Simulation summary

compound	space group	case	theory	compression modulus [GPa]	expt.
cadmium monoxide (CdO)	P63mc, hexagonal	-	PBE	92	CdO (monteponite, Fm-3m): bulk modulus 148 GPa (298 K, isothermal, K' fixed at 4)
AgAlCl4	P-42c	-	PBEsol	8	-
rock-salt yttrium monoantimonide	-	-	r2SCAN+SOC	64	bulk modulus 66 GPa (NaCl type)
Pb3 Sn1 Te4	Pm-3m, cubic	-	r2SCAN	43	-
Ge1 O8 Si1 Sn2	Cmm2, orthorhombic	-	PBE	194	-
ordered Ga0.5Al0.5As	P3m1, trigonal	-	PBE	64	-
Rb6ClBr5	C2/m	-	SevenNet-l3i5 (machine-learned potential)	14	-
ordered HgSe0.5S0.5	P-4m2, tetragonal	on the lattice of Cd2SeS	PBEsol	63	-